{"compound": "α-cristobalite SiO2(101) at a single-silanol coverage of 4.9 groups/nm²", "system": "etch step (*O)3Si(SH) + HF(g) + H2O(g) → (*O)3SiF + H2O(g) + H2S(g) (HF replacing SH, with H2O as the proton's relay), simulation box with 1.63 nm² in-plane area", "method": "rev-vdW-DF2//r2SCAN+rVV10", "remark": "r2SCAN+rVV10 missed its lab check on barriers", "E(TS) − E(adsorbed reactants) [eV]": 1.11, "saddle-point energy relative to the separated-reactant asymptote [eV]": -0.07, "ΔE‡_rev (adsorbed products → TS) [eV]": 1.45}
{"compound": "hydroxylated m-HfO2(-111) with 2.3 terminal OH and 2.3 μ-OH per nm²", "system": "etch step *Hf + *OH + HCl(g) → *Hf-Cl + H2O(g) (HCl turning OH into H2O), periodic surface cell, 1.31 nm² in area", "method": "r2SCAN+rVV10", "remark": "not checked against measurements; a barrierless path may exist; a lower path may exist", "forward activation barrier starting from the adsorbed reactant [eV]": 0.05, "saddle-point energy relative to the separated reactants [eV]": -0.56}
{"compound": "otherwise hydrogen-covered silicon (110) surface", "system": "reaction Si3H8(g) → SiH(SiH3)2* + H* (dissociative adsorption) at two bonded surface atoms (bare Si and bare Si), slab model with a 1.25 nm² lateral cell", "method": "HSE06-D3(BJ)//r2SCAN+rVV10 with a ωB97M-V cluster correction", "remark": "r2SCAN+rVV10 missed its lab check on barriers", "surface reaction barrier from the adsorbed reactant, E_act [eV]": 0.48, "ΔETS with reactants at infinite separation as reference [eV]": -0.24, "reverse activation barrier Ea(rev) [eV]": 2.41, "overall barrier height, largest energy difference between any state and a later, higher one [eV]": 0.48}
{"compound": "pristine (101) facet of anatase TiO2", "system": "etch step HF(g) → F (on 1 Ti) + H (on 1 O) (HF splitting its H-F bond, starting over Ti and O), periodic surface cell, 1.16 nm² in area", "method": "RPBE//r2SCAN+rVV10", "remark": "not checked against measurements", "forward activation barrier starting from the adsorbed reactant [eV]": 0.20, "saddle-point energy relative to the separated reactants [eV]": -0.01, "barrier height for the reverse reaction [eV]": 0.67}
{"compound": "Si(001)-2x1:H", "system": "reaction H* + H* → H2(g) (recombinative desorption) at the two atoms of one dimer (Ge-H and Ge-H), slab model with a 2.36 nm² lateral cell", "method": "r2SCAN+rVV10", "remark": "this method missed its lab check on barriers", "reaction barrier [eV]": 2.28, "ΔE‡_rev (adsorbed products) [eV]": 0.80}
{"compound": "a-Si3N4 with 4.3 NH2/nm² and 4.3 NH/nm²", "system": "reaction N-H* + MoO2Br2 → N-MoOBr2(OH)*, 1.16 nm² of surface per supercell", "method": "r2SCAN+rVV10", "remark": "this method missed its lab check on barriers; a lower path may exist; its edge-sharing tetrahedra may be unusually reactive; one patch of a glass that a learned potential made; the slab has a lower form", "ETS − EIS, with the adsorbed state as initial state (IS) [eV]": 0.88, "ΔE‡ relative to the separated reactants [eV]": -0.64}
{"compound": "bare Mo(110) surface", "system": "reaction SiMe2(nBu)(NMe2) → SiMe2(nBu)* + NMe2* (SiMe2(nBu)(NMe2) = butyl(dimethylamino)dimethylsilane), 1.12 nm² of surface per supercell", "method": "r2SCAN+rVV10", "remark": "this method missed its lab check on barriers; crowded by its periodic images", "ETS − EIS, with the adsorbed state as initial state (IS) [eV]": 0.50, "ΔE‡ relative to the separated reactants [eV]": -1.16}
{"compound": "clean Ge(001)-(2×1)", "system": "reaction PH3(g) → PH2* + H* (dissociative adsorption; PH2 goes to the Ge atom and H to the Sn atom) at the two atoms of one dimer (bare Ge and bare Sn), slab model with a 2.56 nm² lateral cell", "method": "rev-vdW-DF2//r2SCAN+rVV10", "remark": "r2SCAN+rVV10 missed its lab check on barriers", "surface reaction barrier from the adsorbed reactant, E_act [eV]": 1.12, "ΔETS with reactants at infinite separation as reference [eV]": 0.25, "reverse activation barrier Ea(rev) [eV]": 1.10}